First-principles data

formula  space group  case  theory  remark  result
Nb3W2Mo  P4mm  (110) surface, 9.0 Å film  HSE12+SOC  -  density of states within about 0.2 eV of the Fermi level 0.605 states/eV per atom
Cd5HgSbSe5  R3  close pair  r2SCAN meta-GGA  -  lattice constant a 7.501 Å; lattice constant c 44.02 Å; shortest distance between the two Sb atoms 4.330 Å
cubic sodium radium iridium hydride NaRaIrH₆  No. 216  (110) slab, 11.2-Å-thick slab  GGA-PBEsol  -  ionization energy 4.50 eV
rhombohedral tin zirconium oxide SnZrO₃  No. 148  ultrathin sheet, 1-layer-thick film  DFT-LDA  doubtful: it includes the strain energy of another functional's geometry  energy of formation -2.79 eV/atom
orthorhombic SiO₂  No. 72  substitutional Ir on the Si site (Ir_Si) (site 1 of 2), x_Ir = 8.33%  LAK  -  net spin moment of the cell 1 μB; largest spin moment on one atom 0.659 μB
Hf5Ge3  P63/mcm  Be substituting for Ge, 1 in 12  BEEF-vdW  -  density of states within about 0.4 eV of the Fermi level 0.505 states/eV per atom
Pd7AlGe2  I4/mmm  neutral Pd vacancy (11-fold site), 30-atom cell  r2SCAN meta-GGA  -  density of states within about 0.4 eV of the Fermi level 0.307 states/eV per atom
trigonal Th₂N₂S  No. 164  (11-20) slab, 12.0-Å-thick slab  r2SCAN meta-GGA  -  electron affinity 1.93 eV
orthorhombic intermetallic Ta₈Pt  No. 69  substitutional W on the Ta site (W_Ta) (next to 8 Ta), 1/32 substitution  r2SCAN+D3(BJ)  -  density of states within about 0.4 eV of the Fermi level 0.818 states/eV per atom
rhombohedral intermetallic Sr₃Ni₃Ga₄  No. 160  -  PET-OMat-S (machine-learned potential)  without LO-TO splitting  top optical phonon 269 cm-1
tetragonal ordered Ba₀.₅Sr₀.₅Ca₂PSb  No. 107  -  SCAN+rVV10  doubtful  hole mass (harmonic mean over directions) 2.102 m_e
orthorhombic intermetallic Mg₄La₂PdPt  No. 38  -  GGA-PBEsol  -  density of states within about 0.4 eV of the Fermi level 0.580 states/eV per atom; shear modulus (Hill average) 28.84 GPa; Young's modulus (Hill average) 74.93 GPa; highest zone-centre vibration of the computed cell 251.1 cm⁻¹; energy of mixing from Mg2LaPd and Mg2LaPt in the Cmcm structure 0.447 meV/atom; Poisson's ratio (Hill average) 0.299